First-principles data

## N-for-O substitution in amorphous In-Ga oxide with 1 In to every 2 Ga, at an O site with original Ga–O bond lengths of 1.86, 1.87 and 2.06 Å
HSE results
remark: a learned potential made the glass; not checked against measurements, and a related check on crystals missed; one site in one model
transition level above valence band (+1/-1): 1.78 eV

## a-MoO3 with 4.1 OH/nm² (Mo native oxide model), acetic acid adsorbed, simulation cell cross-section 1.46 nm²
ωB97M-V//r2SCAN+rVV10 results
remark: not checked against measurements; one patch of a glass that a learned potential made
molecular adsorption energy (negative if bound): -1.00 eV

## reaction Ru(CH3NC(CH3)NCH2)(Me-amd)* → Ru(Me-amd)* + CH3NC(CH3)NCH2* on Ru(10-11), Me-amd: N,N'-dimethylacetamidinate
RPBE//rev-vdW-DF2 results
remark: this method puts whole depositions too far uphill
reaction energy (each species adsorbed separately): -0.27 eV

## C2H5 on Co(0001)
rev-vdW-DF2 results
shortest bond from adsorbate C to surface Co: 2.15 Å
longest C-H bond length within the adsorbate: 1.15 Å
C-C bond length within the adsorbate: 1.53 Å

## MoN(CO) adsorbed on Mo(110)
rev-vdW-DF2 results
shortest bond from adsorbate Mo to surface Mo: 2.49 Å
shortest bond from adsorbate C to surface Mo: 1.97 Å
shortest bond from adsorbate N to surface Mo: 2.07 Å
Mo-C bond length within the adsorbate: 2.22 Å
Mo-O bond length within the adsorbate: 2.21 Å
C-O bond length within the adsorbate: 1.23 Å

## gaseous CH3OO⁺, triplet, cation of: methylperoxyl radical
ωB97X-D3(BJ) results
remark: the ion is at best metastable
Hirshfeld charge on the CH3 group: 0.53 e
least positive Hirshfeld charge on one O atom: 0.20 e
most positive Hirshfeld charge on one O atom: 0.28 e
Hirshfeld spin population on the CH3 group: 0.12
lowest Hirshfeld spin population on one O atom: 0.70
highest Hirshfeld spin population on one O atom: 1.18

## the gas-phase dissociative electron attachment e⁻ + CClBrI → CClBr⁻ + I
PBE0-D3(BJ)//ωB97X-D3(BJ) results
remark: not checked against measurements
thermochemical threshold energy at 0 K: 0.05 eV

## Co adatom on Pd(111)
GGA-PBEsol results
distance to the nearest Pd atom (at its lowest site): 2.34 Å
height above the clean surface's outermost atom (at its lowest site): 1.65 Å
Bader charge (at its lowest site): 0.43 e
magnitude of its Hirshfeld spin moment (at its lowest site): 2.39 μB
energy in the hcp hollow less that in the fcc hollow: -0.032 eV

## hydroxylated monoclinic HfO2(-111) with 2.3 terminal and 2.3 bridging OH/nm², reaction O-Hf(NEtMe)3* → O-Hf(NEtMe)(NMeCHMe)* + HNEtMe (hydrogen transfer between ligands; following O-H* + Hf(NEtMe)4 → O-Hf(NEtMe)3* + HNEtMe; the grafted Hf is bonded to two O of the surface), periodic surface cell, 1.31 nm²
r2SCAN+rVV10 results
Bader charge of the reacting Hf atom at the transition state: 2.47 e
Bader charge of the reacting C atom at the transition state: -0.03 e
Bader charge of the reacting H atom at the transition state: 0.29 e
Bader charge of the reacting N atom at the transition state: -1.23 e

## HCO* → CO* + H* on N/Ti-terminated TiN(100)
optB88-vdW//rev-vdW-DF2 results
remark: the same calculation in rev-vdW-DF2 missed its lab check
activation barrier from the adsorbed reactant: 0.51 eV

## Al–Sc co-doped polar o-phase ZrO2 (Pca2_1) with Al on 3.12% and Sc on 3.12% of cation sites, compensated by vacancies on 1.56% of O sites, 0 GPa, Zr30AlScO63 quasirandom supercell, single configuration
HSE results
remark: not checked against measurements
Hill bulk modulus: 197 GPa
Hill shear modulus: 94 GPa

## β-Si3N4(0001) with mixed NH2 (6.0 per nm²) and NH (6.0 per nm²) termination, reaction N-Hf(NH2)2(NMe2)* + NH3 → N-Hf(NH2)3* + HNMe2 (co-reactant's ligand exchange; following N-H* + Hf(NMe2)4 → N-Hf(NMe2)3* + HNMe2 and then N-Hf(NMe2)3* + NH3 → N-Hf(NH2)(NMe2)2* + HNMe2 and then N-Hf(NH2)(NMe2)2* + NH3 → N-Hf(NH2)2(NMe2)* + HNMe2; the grafted Hf is bonded to one N, one NH and one NH2 of the surface), periodic surface cell, 1.50 nm²
transition-state theory on r2SCAN+rVV10 results
remark: this method missed its lab check on barriers; the products lie above the transition state
log10 of the rate constant of crossing the barrier in s⁻¹ (from the adsorbed state, 300 °C): 6.5
log10 of the rate constant of crossing the barrier in s⁻¹ (from the adsorbed state, 400 °C): 7.5

## Ge(111)-H surface, reaction SnH4(g) + H* → SnH3* + H2(g) (exchange with a surface group; the two bonds swap partners) at a surface Ge atom, periodic surface cell, 1.25 nm²
transition-state theory on HSE06-D3(BJ)//r2SCAN+rVV10 with a CCSD(T) cluster correction results
remark: not checked against measurements
log10 of the rate of crossing the barrier in s⁻¹ (from the gas at 1 Torr, per free site, 300 °C): -12.2
log10 of the rate of crossing the barrier in s⁻¹ (from the gas at 1 Torr, per free site, 400 °C): -9.8
log10 of the rate of crossing the barrier in s⁻¹ (from the gas at 1 Torr, per free site, 500 °C): -8.1
log10 of the rate constant of crossing the barrier in s⁻¹ (from the adsorbed state, 300 °C): -4.7
log10 of the rate constant of crossing the barrier in s⁻¹ (from the adsorbed state, 400 °C): -2.2
log10 of the rate constant of crossing the barrier in s⁻¹ (from the adsorbed state, 500 °C): -0.3

## the gas-phase reaction Rh(MeCp)(C2H4)2 + NH3 → Rh(NH2)(C2H4)2 + MeCpH
r2SCAN-D4//PBE0-D3(BJ) results
remark: not checked against measurements
reaction enthalpy at 298 K: 196.7 kJ/mol

## transition state of the gas-phase reaction HfCp2Cl2 + SiH3OH → Hf(OSiH3)Cp2Cl + HCl, singlet path; second reactant: a molecular model of a lone silanol, in its smallest model; surface modeled: silica
ωB97X-D3(BJ) results
magnitude of the imaginary frequency: 130 cm-1
total Hirshfeld charge on the first reactant's atoms: 0.02 e

## Al5W(10-12) in P6322, #182, outer planes as cut: Al2/Al2/AlW/Al2 at depths of 0.0/0.5/1.0/1.5 Å
optB88-vdW//rev-vdW-DF2 results
remark: not checked against measurements
work function: 4.41 eV